DFT results

According to PBE0-D3(BJ)/SMD//B3LYP-D4, aqueous Nb-O scission with HF as the etching species (NbO(OH)₂-ONbO(OH)₂ cluster for Nb₂O₅) (3 extra explicit H2O, [etchant] = 1 M, incoming ligand coordinates to the metal first) (remark: this method missed its lab check; includes the metal's uptake of water; the metal may hold too few waters; forms with a further bridge, which can be much lower, were left out) has a Gibbs energy of the reactant complex relative to the separated reactants (25 °C) of 8.8 kJ/mol, a Gibbs energy of the first transition state relative to the separated reactants (Nb-F forms and 2 H transfers, 25 °C) of 31.3 kJ/mol, a Gibbs energy of the intermediate relative to the separated reactants (with the bond whole and a new group other than water on the metal, 25 °C) of -18.4 kJ/mol and a Gibbs energy of the product complex relative to the separated reactants (25 °C) of -7.5 kJ/mol. According to ωB97M-V/SMD//B3LYP-D4, Si nitride Si-N bond cleavage by HF + H₃O⁺ (SiF₃-N(SiH₃)₂ cluster, water as solvent) (3 extra explicit H2O, [preassociated etchant] = 1 M, associative mechanism) (remark: this method missed its lab check) has a Gibbs energy of the reactant complex relative to the separated reactants (25 °C) of 31.3 kJ/mol, a Gibbs energy of the first transition state relative to the separated reactants (Si-F forms and H transfer, 25 °C) of 44.9 kJ/mol, a Gibbs energy of the first intermediate relative to the separated reactants (adduct, 25 °C) of 28.1 kJ/mol, a Gibbs energy of the second transition state relative to the separated reactants (H transfer, 25 °C) of 36.1 kJ/mol, a Gibbs energy of the second intermediate relative to the separated reactants (adduct, 25 °C) of -1.0 kJ/mol and a Gibbs energy of the third transition state relative to the separated reactants (Si-N breaks, 25 °C) of 8.3 kJ/mol. At the LC-ωPBE-D3(BJ)/SMD//B3LYP-D4 level, aqueous-phase HF₂⁻ attack cleaving the Hf–N linkage of the Hf(OH)₃-NH₂ cluster representing an oxidized hafnium nitride surface (3 extra explicit H2O, [etchant] = 1 M, incoming ligand coordinates to the metal first) (remark: this method missed its lab check; includes the metal's uptake of water; the metal may hold too few waters) shows a Gibbs energy of the reactant complex relative to the separated reactants (25 °C) of -120.2 kJ/mol, a Gibbs energy of the first transition state relative to the separated reactants (Hf-F forms, 25 °C) of -83.8 kJ/mol, a Gibbs energy of the first intermediate relative to the separated reactants (with the bond whole and a new group other than water on the metal, 25 °C) of -159.0 kJ/mol, a Gibbs energy of the second transition state relative to the separated reactants (Hf-F forms, 25 °C) of -109.9 kJ/mol, a Gibbs energy of the second intermediate relative to the separated reactants (with the bond whole and a new group other than water on the metal, 25 °C) of -188.4 kJ/mol and a Gibbs energy of the third transition state relative to the separated reactants (Hf-N breaks, 25 °C) of -132.5 kJ/mol. At the ωB97M-V/C-PCM//B3LYP-D4 level, aqueous Ga-As scission with H₃PO₄ as the etching species (Ga(OH)₂(H₂O)-AsH₂ cluster for GaAs) (1 further explicit water, etchant at 1 mol/L, a path on which the metal first binds the new group) (remark: this method missed its lab check; a structure keeps a stray imaginary mode; includes the metal's uptake of water; the metal may hold too few waters) shows a Gibbs energy of the reactant complex relative to the separated reactants (25 °C) of -21.1 kJ/mol.